First-principles data

With r2SCAN+rVV10//rev-vdW-DF2, we obtain for the surface reaction CH3N(C)CH_ads → CH3NC_ads + CH_ads over Ru(0001) (remark: not checked against measurements) a surface reaction energy ΔE, each adsorbate in its own cell of -0.79 eV.
With rev-vdW-DF2, we obtain for the step in which adsorbed CH3OH and adsorbed F react to give adsorbed CH3O and adsorbed HF on Mo(111) (remark: not checked against measurements) a surface reaction energy ΔE, each adsorbate in its own cell of 0.40 eV.